Simulation summary

formula & case & functional & remark & result \\
\hline
w-AlN & complex formed by germanium substituting for aluminum and sulfur substituting for nitrogen, charge +1, spin 1/2, about Cs symmetry, nucleus: N with 3 Al at 1.88 to 1.92 Å and 1 Ge at 1.90 Å, 1.9 Å from the atom with the most spin, mean of 2 alike & DFT-HSE06 & this charge is never the stable one & a_iso(¹⁴N) 48.1 MHz; axial part b of the ¹⁴N hyperfine interaction (A∥ = a_iso + 2b) 6.02 MHz; quadrupolar coupling constant CQ for nitrogen-14 1.70 MHz; ηQ 0.20; local spin population from Voronoi analysis 0.124 electrons; Ns↑ − Ns↓ in the atom's PAW sphere 0.016 electrons \\
hexagonal BN & complex formed by silicon substituting for boron and a nitrogen-site vacancy, at the measured lattice, charge -1, spin 1/2, about C2 symmetry, nucleus: N with 3 B at 1.40 to 1.44 Å, 2.76 Å from the atom with the most spin, mean of 2 alike & PBEsol on HSE06 geometries & - & a_iso(¹⁴N) 3.18 MHz; axial part b of the ¹⁴N hyperfine interaction (A∥ = a_iso + 2b) 1.37 MHz; quadrupolar coupling constant CQ for nitrogen-14 0.75 MHz; local spin population from Voronoi analysis 0.022 electrons \\